Computed values

Pd2Au3In3 [P31m, #157], silver atom occupying a gold lattice site, substituted fraction x = 1/9
functional: PBEsol
DOS within ~0.4 eV of E_F: 0.236 states/eV per atom

TaMoSe3Te [Pmm2]
functional: r2SCAN+rVV10
a: 3.436 Å
b-axis lattice constant: 13.32 Å
lattice parameter c: 5.960 Å

(100)-oriented MnNi3 surface [I4/mmm, #139], film thickness 3.5 Å
functional: PBEsol+DMFT
remark: not the ground state
largest long-lived d-shell local moment in the paramagnetic state: 3.961 μ_B
largest instantaneous d-shell magnetic moment: 4.036 μ_B

CsCuSe [Cmcm], (100) surface, 8.2 Å film
functional: mBEEF
CBM depth below vacuum: 2.4 eV